Computed values

compound  space group  case  functional  E_vac − E_CBM [eV]
Cu2InAlO4  P-3m1  (10-10) surface, 10.6 Å film  LDA  4.95